DFT results

Task: estimate the DFT-PBE result for trigonal Sb₂AlP₂As [P3m1, No. 156] (remark: without LO-TO splitting).
Answer: highest optical phonon frequency at Γ 481 1/cm

Q: What does DFT-PBE give for BaCaMg2Zn2 [Amm2] (+2% biaxial strain in the (100) plane)?
A: The volume is 27 Å³/atom.